First-principles data

PET-MAD-S 1.6+D3(BJ) (machine-learned potential) gives W2SSe2Te (P3m1) (P3m1 order with 5% unlike pairs) a relative energy vs. the P3m1 ordering with 0% heteroatomic pairs of 0.494 meV/atom.